First-principles data

α-Al2O3 (R-3c), C on Al's site next to Zr on Al's site / PBE0 / pair binding energy for (C<sub>Al</sub>-Zr<sub>Al</sub>)<sup>••</sup> formed from C<sub>Al</sub><sup>•</sup> + Zr<sub>Al</sub><sup>•</sup> (positive if bound): 0.66 eV
ferroelectric orthorhombic HfO<sub>2</sub>, Sc–Y complex (Sc<sub>Hf</sub>–Y<sub>Hf</sub>) / r2SCAN / pair binding energy for (Sc<sub>Hf</sub>-Y<sub>Hf</sub>)′′ formed from Sc<sub>Hf</sub>′ + Y<sub>Hf</sub>′ (positive if bound): -0.13 eV